First-principles data

## ScAl3N4 (Pm-3m), neutral N vacancy (next to 6 Al), 32-atom cell, from the pure elements
PBE results
defect formation energy: 5.34 eV

## ordered Mg0.5Cd0.25Zn0.25S (R3m), neutral point defect V_Mg (site 2 of 2), 32-site supercell, all Δμ = 0 relative to the elemental phases
PBEsol results
defect formation energy: 5.74 eV

## HfTi5N6 (P2/m), neutral Ti vacancy (site 3 of 3), 24-atom cell, from the pure elements
MACE-MPA-0 (machine-learned potential) results
defect formation energy: 3.32 eV

## hexagonal ReB2 (P63/mmc), neutral B vacancy, 54-atom cell, Re-rich
SevenNet-0 (machine-learned potential) results
defect formation energy: 0.63 eV

## ordered Hf0.25Ti0.75O2 (Immm), neutral point defect V_Ti (site 2 of 2), 36-site supercell, all Δμ = 0 relative to the elemental phases
PBE results
remark: doubtful: the cell, or its vacuum, may be too small for this result
defect formation energy: 14.52 eV

## ZrTi2GeO8 (Pm), neutral point defect V_O (site 7 of 8), 24-site supercell, all Δμ = 0 relative to the elemental phases
PBEsol results
defect formation energy: 6.10 eV

## ordered Zr0.5Ti0.5Se1.5Te0.5 (Pm), neutral point defect V_Se (site 2 of 3), 24-site supercell, all Δμ = 0 relative to the elemental phases
SevenNet-0 (machine-learned potential) results
remark: doubtful: it includes the strain energy of another functional's geometry
defect formation energy: 2.05 eV

## LaNi2Si (R-3m), neutral point defect V_Si, 32-site supercell, all Δμ = 0 relative to the elemental phases
r2SCAN results
defect formation energy: 3.64 eV

## Na2NbSbO6 (R3), neutral point defect Sb_Nb, 40-site supercell, all Δμ = 0 relative to the elemental phases
WC results
remark: doubtful: it includes the strain energy of another functional's geometry
defect formation energy: 4.09 eV

## Pb4SnSe4Te (Cm), neutral point defect Te_i, 30-site supercell, all Δμ = 0 relative to the elemental phases
PBE results
remark: doubtful: it includes the strain energy of another functional's geometry
defect formation energy: 2.88 eV

## YScFe4 (F-43m), neutral point defect V_Y, 24-site supercell, all Δμ = 0 relative to the elemental phases
LDA results
remark: doubtful: it includes the strain energy of another functional's geometry
defect formation energy: 3.68 eV

## CSi5 (P-6m2), neutral point defect Si_C, 36-atom host supercell, C-rich regime
PET-OMat-S (machine-learned potential) results
defect formation energy: -1.94 eV

## AlBN2 (Cm), neutral point defect O_i, 32-site supercell, all Δμ = 0 relative to the elemental phases
LDA results
remark: doubtful: it includes the strain energy of another functional's geometry
defect formation energy: -0.74 eV

## rhombohedral perovskite AlLaO3, neutral point defect V_O, 40-site supercell, all Δμ = 0 relative to the elemental phases
SevenNet-l3i5 (machine-learned potential) results
defect formation energy: 7.29 eV

## Tl3Al3P3SbAs2 (P31m), neutral point defect V_Tl (next to 3 P and 1 Sb), 36-site supercell, all Δμ = 0 relative to the elemental phases
LDA results
remark: doubtful: it includes the strain energy of another functional's geometry
defect formation energy: 3.06 eV

## C15 HfW2, neutral point defect V_Hf, 24-atom host supercell, W-rich regime
PET-OMat-S (machine-learned potential) results
defect formation energy: 4.94 eV

## NaAg3Cl2Br2 (P4mm), neutral point defect V_Cl (next to 5 Ag and 1 Na), 32-site supercell, all Δμ = 0 relative to the elemental phases
PBE results
defect formation energy: 2.03 eV

## TiMoN2 (P3m1), neutral point defect V_N (site 4 of 4), 32-site supercell, all Δμ = 0 relative to the elemental phases
PBEsol results
defect formation energy: 3.32 eV

## YNbO4 (P2/c), neutral point defect H_i, 24-site supercell, all Δμ = 0 relative to the elemental phases
SevenNet-0 (machine-learned potential) results
defect formation energy: 1.06 eV

## ordered Sn0.5Si0.5HfO4 (Imm2), neutral point defect V_Hf (site 2 of 2), 24-site supercell, all Δμ = 0 relative to the elemental phases
r2SCAN results
remark: doubtful: it includes the strain energy of another functional's geometry
defect formation energy: 17.30 eV

## YGaAl4N6 (Cm), neutral point defect N_i, 36-site supercell, all Δμ = 0 relative to the elemental phases
PET-OMat-S (machine-learned potential) results
defect formation energy: 2.95 eV

## ordered Cd0.5Zn0.5Se (P-4m2), neutral point defect H_i, 32-site supercell, all Δμ = 0 relative to the elemental phases
LDA results
defect formation energy: 2.01 eV

## EuIn2As2 (P63/mmc), neutral In interstitial, 30-atom cell, from the pure elements
PBEsol results
defect formation energy: 1.57 eV

## Ga2Al4PAs5 (P3m1), neutral Ga-on-As antisite (site 4 of 5), 36-atom cell, from the pure elements
PET-OMat-S (machine-learned potential) results
defect formation energy: 2.88 eV